Q: What does MACE-MPA-0 (machine-learned potential) give for Mg₄Zn₂GeO₈ (No. 139)?
A: The heat of formation is -2.28 eV atom⁻¹.

Q: What does MS-PBEl give for Nb4B2SnTe (P-6m2)?
A: The DOS near EF (about ±0.2 eV) is 0.402 states/eV per atom.